Calculations on a surface W atom (bonded to H and 10 W, and to N of the adsorbate; 0.1 Å above the adsorbate-free surface's top heavy atom) beside reacted NH2 (split into NH (on W) and H (on W)) on clean W(110) surface (at a coverage of 0.88/nm²) with r²SCAN ΔSCF on r²SCAN+rVV10 geometries (remark: its lab check passed, but had no case like this; other products may be lower) yield a core-level W 4f7/2 binding energy (from the Fermi level, calibrated to one measured line) of 31.42 eV, a core-level W 4f7/2 binding-energy shift (relative to the substrate's own line) of 0.03 eV, an initial-state part of the W 4f7/2 shift (relative to the substrate's own line) of 0.17 eV and a final-state (screening) part of the W 4f7/2 shift (relative to the substrate's own line) of -0.14 eV.